Computed values

formula, space group, system, method, remark, result
"indium zinc oxide (amorphous, 2 In per 1 Zn)", -, "O atom (bonded to 3 In and 1 Zn; 3.84 Å from the defect) at interstitial H (charge -1; as H on metal; nearest metals In at 1.9 Å, In at 1.9 Å, In at 3.0 Å, In at 3.1 Å and In at 3.4 Å)", r²SCAN, "not checked against measurements; a learned potential made the glass; the structure isn't a minimum in HSE06; usually not the lowest form at this charge; without the cell's charged background, about 0.2 eV higher per unit of positive charge; with the core hole its sign may differ", initial-state O 1s core-level shift (CLS) from the mean O binding energy in the defect-free film -0.12 eV; change in the atom's initial-state O 1s binding energy on introducing the defect -0.14 eV
"substrate-free ZrO2 film 5 cation layers thick, cut parallel to the (111) plane of the cubic Fm-3m crystal", -, "at -1.5% biaxial strain, bare, held to its symmetry", r2SCAN+rVV10, not checked against measurements; keeps its phase only while its symmetry is held; the k-mesh can miss a band edge, mean IE of the two faces 7.37 eV; electron affinity referenced to the mean vacuum level of the two surfaces 3.28 eV; computed band gap E_g (counting any surface states) 4.1 eV
Rh(C2H5)F5 adsorbed on Rh(111), -, -, RPBE//rev-vdW-DF2, "the same calculation in rev-vdW-DF2 missed its lab check; some starts fell apart, so it may be short-lived", "formation energy ΔE_f with respect to solid rhodium and gaseous CH4, HF and H2 4.80 eV"
α-quartz SiO2(0001) with a silanol number of 9.7 OH/nm² (all geminal), -, "etch step (*O)Si(OH)3 + H2O(g) → *OH + Si(OH)4(g) (H2O breaking the last Si-O back bond; once the site has reacted with 1 H2O), cell area 1.44 nm²", HSE06-D3(BJ)//r2SCAN+rVV10 with a ωB97M-V cluster correction, not checked against measurements, ΔE_ads prior to reaction (< 0 when bound) -0.64 eV; E(separated products) − E(separated reactants) 1.11 eV; ΔE (separated reactants → adsorbed products) -0.33 eV
L12 ZrPt3, -, r²SCAN geometry, r2SCAN + Boltzmann transport with a constant mean free path, not checked against measurements, "relative resistivity change in a transverse magnetic field (orbital effect, averaged over three axes, B times mean free path of 100 T nm) 1.2 %; relative resistivity change in a transverse magnetic field (orbital effect, averaged over three axes, B times mean free path of 1000 T nm) 69 %; longitudinal orbital MR (three-axis average, field × mean free path = 100 T nm) 0.058 %; longitudinal orbital MR (three-axis average, field × mean free path = 1000 T nm) 0.61 %"
gas-phase dissociative electron attachment e⁻ + Ta(O)H(OiPr)2 → TaO(OiPr)2 + H⁻, -, -, B2GP-PLYP-D3(BJ)//ωB97X-D3(BJ), not checked against measurements, thermodynamic threshold (T = 0 K) 2.94 eV
the gas-phase oxidative addition RhCl(PF3)2 + SiH2Cl2 → Rh(SiH2Cl)Cl2(PF3)2, -, -, r2SCAN-D4//ωB97X-D3(BJ), "the same calculation in ωB97M-V missed its lab check on transition metals' reaction enthalpies; a species has a lower, rearranged form", ΔH_r(T = 298 K) -59.3 kJ/mol
gas-phase dissociative ionization e⁻ + InCl2(SMe) → InCl2 + SMe⁺ + 2 e⁻, -, -, B2GP-PLYP-D3(BJ)//ωB97X-D3(BJ), not checked against measurements, thermodynamic threshold (T = 0 K) 11.91 eV
6-atom titanium nucleus on the surface of monolayer WS2, -, energetically preferred 3D or upright adsorption geometry, r2SCAN+rVV10, -, "closest Ti···Ti contact within the cluster 2.46 Å; shortest bond length to surface S 2.28 Å; Bader net charge on the supported cluster (positive = electron-deficient) 4.02 e; Hirshfeld-partitioned net spin moment on the supported cluster 0.4 μ_B; cluster–support adhesion energy, E_adh (gas-phase cluster fixed in the adsorbed geometry as reference, positive for binding) 8.25 eV"
isolated Ti adatom on a free-standing β-As monolayer, -, -, HSE, depends on the cell's size; not checked against measurements, neutral formation energy referenced to hcp Ti 0.97 eV
(001)Si/SiO2 structure (model no. 4), -, Si atom (bonded to 4 O at 1.60 to 1.62 Å; 6.0 Å into the amorphous SiO2 from the interface) in a stack, PBEsol ΔSCF on HSE06 geometries, atoms' shifts narrowly missed their lab check; one small model of the interface; the frozen core made Si's shifts 12% too large in test molecules; includes this model's interface dipole, "E_B − ⟨E_B⟩ for Si 2p (average taken inside the Si layer) 3.67 eV; Si 2p BE shift due to initial-state effects, relative to the average BE inside the Si 1.29 eV; final-state contribution to the Si 2p core-level shift relative to the mean line inside the silicon 2.38 eV"
nickel monoaluminide, #221, "pulled along [100] under a steady isostatic pressure of 4 GPa, otherwise free to deform, stress and strain zeroed after pressurization", RPBE, -, tensile Cauchy stress σ at a strain of 15% 8.32 GPa; tensile Cauchy stress σ at a strain of 17.5% 9.51 GPa; tensile Cauchy stress σ at a strain of 20% 10.6 GPa; tensile Cauchy stress σ at a strain of 22.5% 11.8 GPa; tensile Cauchy stress σ at a strain of 25% 13.5 GPa; tensile Cauchy stress σ at a strain of 27.5% 15.6 GPa
α-aluminum(III) oxide, #167, "nearest-neighbor Ca_Al–H_i pair, charge 0, C1 symmetry, local vibrational mode: the highest of 2, mainly a stretch of O-H", r²SCAN, -, fraction of the mode's kinetic energy localized on the defect's H atom 0.94; fractional contribution to the kinetic energy of the mode from one oxygen atom located 0.98 Å from the defect hydrogen 0.06; polar angle θ of the displacement relative to c (defect H) 39 degrees
a-Si3N4 with an areal density of 4.3 per nm² for NH2 and 4.3 per nm² for NH, -, "reaction Mo(C6H6)2 → Mo(C6H6)* + C6H6 at a full inhibitor layer of acetic acid (bound by AcOH + NH2* → C2H3O2* + NH3; 4.3 per nm²), 1.16 nm² supercell, gas pressure 10 Pa", transition-state theory on r2SCAN+rVV10, "not checked against measurements; a structure isn't fully relaxed; from a constrained structure, not a true saddle; its edge-sharing tetrahedra may be unusually reactive; one patch of a glass that a learned potential made; the slab has a lower form; the true top may be higher; with estimated vibrations", "log10 of the net rate per site in s⁻¹ at 150 °C, for this reaction in the absence of competing ones -11.8; log10 of the net rate per site in s⁻¹ at 250 °C, for this reaction in the absence of competing ones -8.9; log10 of the net rate per site in s⁻¹ at 350 °C, for this reaction in the absence of competing ones -7.0"
180° domain wall on the (10-10) plane in wurtzite CuI, -, zigzag domain wall with the IDB* atomic structure, r2SCAN+rVV10, this method missed its lab check, expansion normal to the domain wall -22 pm
gas-phase dissociative electron attachment e⁻ + SnH3(NMe2) → SnH2(NMe2)⁻ + H, -, -, B2GP-PLYP-D3(BJ)//ωB97X-D3(BJ), not checked against measurements, thermodynamic threshold (T = 0 K) 1.07 eV
gaseous GeH2(SiH3)⁺, -, "singlet, cation of: dihydrido(silyl)germanium", ωB97X-D3(BJ), -, central atom–ligand distance d(Ge–H) 1.528 Å; germanium–silicon distance 2.398 Å; H–Ge–H angle 112 degrees; θ_H-Ge-Si 124 degrees
Al3Y, P63/mmc, Al vacancy, r²SCAN, not checked against measurements, in-plane migration volume ΔV_m (basal plane) 6.9 Å3; Vineyard attempt frequency in the basal plane 24 THz; absolute value of the imaginary vibrational frequency at the transition state for diffusion within the basal plane 4.7 THz
amorphous InGaZnO4 generated with a cooling rate of 3 K/ps, -, "Zn atom (bonded to 4 O; 2.86 Å from the defect) at an O vacancy holding one H (charge +1; as H on metal; the missing O was bonded to 3 In; nearest metals In at 2.1 Å, In at 2.1 Å, In at 2.2 Å, Zn at 2.9 Å and Ga at 3.4 Å)", r²SCAN, "not checked against measurements; a learned potential made the glass; without the cell's charged background, about 0.2 eV higher per unit of positive charge; with the core hole its sign may differ", initial-state Zn 1s core-level shift (CLS) from the mean Zn binding energy in the defect-free film -0.34 eV; change in the atom's initial-state Zn 1s binding energy on introducing the defect 0.29 eV
"EtSH adsorbed on Co(0001), with a full layer of H in fcc hollows", -, "adsorbed as the whole molecule, 1.19 per square nanometre", rev-vdW-DF2, not checked against measurements, E_ad (negative values indicate attraction to the surface) -0.35 eV
gaseous CoOI2, -, name: diiodooxocobalt, ωB97X-D3(BJ), a ground state's spin is unsure, cobalt–oxygen distance 1.628 Å; central atom–ligand distance d(Co–I) 2.586 Å; I–Co–I angle 77 degrees; θ_I-Co-O 142 degrees
the gas-phase abstraction Al(CH3CH(CH3)O)(CH3)2 + OH → Al(CH3CH(CH3)O)(CH2)(CH3) + H2O, -, -, r2SCAN-D4//ωB97X-D3(BJ), the same calculation in ωB97M-V missed its lab check on activation energies; the saddle lies below the separated products, "Δ‡H at 298 K (doublet PES, referenced to separated reactants) -125.3 kJ/mol"
Zr3Al, #221, V_Al center, RPBE, the same calculation in r2SCAN missed its lab check on diffusion in compounds, effective E_f of the defect in stoichiometric material at 300 °C 2.15 eV
reaction SiN(CH3)2* → N(CH3)2* + Si* on Si-terminated PtSi(011) (axes b < a < c), -, -, harmonic transition-state theory on rev-vdW-DF2, this method missed its lab check on barriers, "decadic logarithm of the forward rate coefficient in s⁻¹ at 200 °C 11.2; decadic logarithm of the forward rate coefficient in s⁻¹ at 300 °C 11.6; decadic logarithm of the forward rate coefficient in s⁻¹ at 400 °C 11.8; log10 of the reverse rate constant in s⁻¹ at 300 °C, per site at unit coverages 9.4"
"shorted BaTiO3 FeCAP (P4mm phase, (001) orientation) with RuO2-terminated SrRuO3(001) on both sides", -, "17 cation planes thick, ending in BaO, cubic perovskite SrRuO3 strained to fit the film, abrupt single-domain model, with La in place of all the outermost cations at its top interface, polarized away from the top interface", r2SCAN+rVV10, "the same calculation in HSE06 missed its lab check; sensitive to spin; a band edge is near the Fermi level in r2SCAN+rVV10, so carriers may spill into the film", E_C − E_F at the interface that the polarisation points away from 0.38 eV; conduction-band offset from the electrode Fermi level (P toward the interface) 0.15 eV; hole SBH at the interface on the tail side of the polarization vector 1.85 eV; hole barrier Φ_h at the interface with positive bound polarization charge 2.07 eV
rhodium aluminide, #221, glide on (110) with slip vector 1/2[1-11], RPBE on r2SCAN geometries, not checked against measurements; the energy rises all the way to the end, γ_usf with in-plane atomic positions held fixed and relaxation along the plane normal 1131 mJ/m²
W self-diffusion along the Σ19 (116)[1-10] symmetric tilt grain boundary in bcc W, -, -, r²SCAN, this method missed its lab check, activation energy for W vacancy migration along [1-10] 1.08 eV; activation energy for W vacancy migration along [33-1] 1.28 eV; E_m of the W self-interstitial along [1-10] 1.34 eV
monoclinic (P21/c) ZrO2 with Tb on 6.25% of the cation sites and compensating vacancies on 1.56% of the O sites, -, "stress-free, one quasi-random Zr30Tb2O63 cell", r2SCAN+rVV10, -, "orientationally averaged static dielectric constant, clamped cell 19.4; minimum principal value of the static relative permittivity tensor at fixed strain 16.3; middle eigenvalue of the static dielectric tensor at fixed strain 20.1; highest principal static k value at fixed strain 21.8"
the reaction cyclo[CH(SiCl)CHCHCHCH]* → (Cp)* + SiCl* on Ni/Si-terminated NiSi(010) (axes b < a < c), -, -, RPBE//rev-vdW-DF2, not checked against measurements, "energy change of the surface reaction, each species adsorbed on its own -0.43 eV"
HfZrO4, Cmmm, Mg on Hf's site, r²SCAN, -, number of unpaired spins in charge state 0 0.0; number of unpaired spins in charge state -1 1; number of unpaired spins in charge state -2 0.0
C54 TiSi2 (131) twin boundary with Cl substituting for Si, -, "2.74 solute atoms per square nanometre, a-axis shortest, c-axis longest", LAK + Landauer transport, the same calculation in r2SCAN missed its lab check on pure metals' clean boundaries; may not be converged, segregation-induced change in GB specific resistance -0.060 fΩ m²; AR 1.85 fΩ m²; mean electron reflection probability 53.7 %; specific Landauer conductance (per unit area) 0.2908 ×10¹⁵ S/m²
H interstitial at the coincidence-lattice interface between Si-terminated CoSi2(111) and Ti(0001), -, "Γ = 1/0.86 atoms/nm², 7:12 interface supercell, twisted by 10.9°, Ti lattice strained -2.2% and -2.2%", r²SCAN, "not checked against measurements; an idealized interface, with no sites tried inside the Ti; the partner has distorted; the host has moments that may be an artifact; the interface was relaxed in a higher electronic state", interstitial segregation energy from bulk CoSi2 at the lowest-energy segregation site (negative if exothermic) -1.79 eV